Crystal & Space group & Case & Theory & Density of states within about 0.2 eV of the Fermi level [states/eV per atom] \\
\hline
MoZrSi$_{2}$ & P2$_{1}$/m, monoclinic & - & LDA & 0.479 \\
Cu7Te & Fm-3m & on the lattice of Pd7Te & r2SCAN & 0.371 \\